First-principles data

Compound & System & Functional & Remark & Activation energy in the easiest direction minus the bulk's [eV] & Activation energy in the easiest direction minus the bulk's, plus the segregation energy [eV] \\
\hline
interfacial diffusion of Re at the Rh(111)/α-Al2O3(0001) coincidence interface with Al termination & matched at 3:1 surface cells, rotated by 30°, Al2O3 strained by -2.2% and -2.2% & r²SCAN & this method missed its lab check; an idealized interface; not relaxed in its magnetic state; the cell's two interfaces act on each other across the thin layer & -0.67 & -0.92 \\
Si transport along the Σ7 symmetric tilt grain boundary of fcc Rh (boundary plane (321), tilt axis [-111]) & - & RPBE & the same calculation in r2SCAN missed its lab check; may depend on the cell's width & -0.68 & -1.52 \\